First-principles data

crystal	symmetry	case	theory	remark	result	experimental value
HfNbSi2As2	P4mm	-	r2SCAN	-	phonon-limited basal-plane resistivity at 300 K 17.77 μΩ·cm; phonon resistivity ρ_ph parallel to c at T = 300 K 77.23 μΩ·cm; dimensionless electron–phonon coupling λ_el-ph 0.355; electronic mean free path ℓ at 300 K 10.20 nm	-
orthorhombic InAl3P2Bi2	#38	-	GAM	-	mean atomic volume 28 Å^3/atom	-
rhombohedral CsBiSTe	#160	-	r2SCAN	-	minimum optical phonon frequency ω_min at the Γ point (imaginary modes negative) 38.05 cm^-1	-
tetragonal BeCu2SiS4	#121	+1% biaxial strain in the (100) plane	r2SCAN	without LO-TO splitting	highest phonon wavenumber at q = 0 (without LO–TO splitting) 567 cm^-1	-
tetragonal ZnCN2	#122	at 2 GPa	r2SCAN	without LO-TO splitting	highest phonon wavenumber at q = 0 (without LO–TO splitting) 2126 cm^-1	-
orthorhombic RuP4	#20	-	LDA+U	-	calculated VBM–CBM gap 0.7 eV	RuP4 (r, CdP4 type, P21/c): band gap 0.38 eV (powder, 300 to 500 K, thermal gap, twice the resistivity activation energy, resistivity vs temperature)
monoclinic CeZrPd2Sb2	#12	+3% uniaxial strain along [11-20]	PBEsol	-	calculated VBM–CBM gap 0.0 eV	-
trigonal InAl3P3Bi	#156	at 3 GPa	r²SCAN+D3(BJ)	-	calculated VBM–CBM gap 0.0 eV	-